film of WSe2(0001) on ZnSe(110) by r²SCAN+rVV10 => W_sep 0.25 J/m^2, smallest cross-interface atomic separation 3.52 Å, interface dipole potential -0.05 eV
CuAu(101) deposited on OsB2(110) by r²SCAN+rVV10 => W_sep 2.91 J/m^2, work of adhesion (capped at twice the metal surface energy) 2.81 J/m^2, equilibrium wetting angle θ_eq 0 degrees, separation between the metal and substrate slabs 1.86 Å
film of CuAlS2(110) on Bi4Ge3O12(110) by r²SCAN+rVV10 => W_sep 0.95 J/m^2, smallest cross-interface atomic separation 1.75 Å, interface dipole potential 1.31 eV
film of NbSe2(0001) on TbMg(111) by r²SCAN+rVV10 => W_sep 2.39 J/m^2, smallest cross-interface atomic separation 2.62 Å, contact potential across the interface 2.27 eV
film of HfS3(001) on GaSb(110) by r²SCAN+rVV10 => W_sep 0.24 J/m^2, smallest cross-interface atomic separation 3.63 Å, interface dipole potential 0.15 eV
P21/m ZrSe3(001) on Pm-3m LaAlO3(110) by r²SCAN+rVV10 => W_sep 0.46 J/m^2, smallest cross-interface atomic separation 3.32 Å, interface dipole potential -0.35 eV
Im-3m Li(110) on P4/mmm BaNb4O6(001) by r²SCAN+rVV10 => W_sep 1.83 J/m^2, smallest cross-interface atomic separation 1.86 Å, contact potential across the interface 0.09 eV
Zn(0001) deposited on Li-terminated LiAlO2(101) by r²SCAN+rVV10 (remark: this method failed a lab check: a work of adhesion's change between two substrates) => W_sep 0.54 J/m^2, work of adhesion (capped at twice the metal surface energy) 0.54 J/m^2, equilibrium wetting angle θ_eq 94 degrees
F-43m GaAs(110) on F-43m BeTe(110) by r²SCAN+rVV10 => W_sep 1.41 J/m^2, min. cross-interface atomic distance 2.22 Å, interface dipole energy 0.10 eV
film of CaGeN2(001) on AlP(100) by r²SCAN+rVV10 => W_sep 3.64 J/m^2, smallest cross-interface atomic separation 1.92 Å, interface dipole potential -2.79 eV
film of CaF2(111) on PaCl5(11-1) by r²SCAN+rVV10 => W_sep 0.34 J/m^2, smallest cross-interface atomic separation 2.25 Å, interface dipole potential -1.56 eV
film of TaTe2(20-1) on B6O(0001) by r²SCAN+rVV10 (remark: this method failed a lab check: work of separation) => W_sep 0.92 J/m^2
film of Sr3P2O8(0001) on rhombohedral Al2O3(0001) by r²SCAN+rVV10 => W_sep 1.88 J/m^2, smallest cross-interface atomic separation 1.83 Å, interface dipole potential -1.82 eV
film of MoO3(100) on MgSc2S4(100) by r²SCAN+rVV10 => W_sep 0.68 J/m^2, smallest cross-interface atomic separation 1.99 Å, interface dipole potential 1.55 eV
Au(111) deposited on LaPO4(010) by r²SCAN+rVV10 (remark: this method failed a lab check: a work of adhesion's change between two substrates) => W_sep 0.51 J/m^2, work of adhesion (capped at twice the metal surface energy) 0.51 J/m^2, equilibrium wetting angle θ_eq 126 degrees
film of CrB4(101) on PrScO3(101) by r²SCAN+rVV10 (remark: this method failed a lab check: work of separation) => W_sep 2.08 J/m^2
film of Cu6Sn5(001) on TaB2(10-11) by r²SCAN+rVV10 => W_sep 2.10 J/m^2, smallest cross-interface atomic separation 2.06 Å, contact potential across the interface 0.00 eV
film of RbLaSe2(10-14) on BeO(11-20) by r²SCAN+rVV10 => W_sep 0.43 J/m^2, smallest cross-interface atomic separation 2.48 Å, interface dipole potential -0.32 eV
film of Sb(0001) on Ni3C(10-14) by r²SCAN+rVV10 => W_sep 2.73 J/m^2, smallest cross-interface atomic separation 2.49 Å, contact potential across the interface -0.23 eV
W(110) deposited on Mg-terminated KMgF3(001) by r²SCAN+rVV10 (remark: this method failed a lab check: a work of adhesion's change between two substrates) => W_sep 0.57 J/m^2, work of adhesion (capped at twice the metal surface energy) 0.57 J/m^2, equilibrium wetting angle θ_eq 149 degrees
film of YGe3(010) on InN(10-10) by r²SCAN+rVV10 (remark: this method failed a lab check: work of separation) => W_sep 2.16 J/m^2
film of c-BN(110) on ZnPtF6(01-12) by r²SCAN+rVV10 => W_sep 0.76 J/m^2, smallest cross-interface atomic separation 1.44 Å, interface dipole potential -1.01 eV
film of TaSe3(10-1) on BaTiF6(11-20) by r²SCAN+rVV10 (remark: this method failed a lab check: work of separation) => W_sep 0.18 J/m^2
Au(001) deposited on Al-terminated Nb2AlC(0001) by r²SCAN+rVV10 (remark: this method failed its lab check) => W_sep 3.49 J/m^2, work of adhesion (capped at twice the metal surface energy) 2.79 J/m^2, equilibrium wetting angle θ_eq 0 degrees